Calculated properties

[r2SCAN+U+rVV10] Cr2In3NaCl9 [No. 12]: m_e* at 9° from [10−1] = 0.48 m_0, electron m* (∥ b) = 1.6 m_0, electron m* at 26° relative to the a–b plane normal = 1.9 m_0
[r2SCAN] IrRh5B4 [No. 12]: unscreened Drude plasma energy = 5.08 eV, minimum unscreened plasma energy over polarizations = 4.54 eV, plasmonic FOM (−Re ε/Im ε) at 633 nm = 0.22, solar-weighted absorptance of an optically thick sample = 39 %, VLT (10 nm film) = 29 %, bandwidth of hyperbolic dispersion = 0.00 eV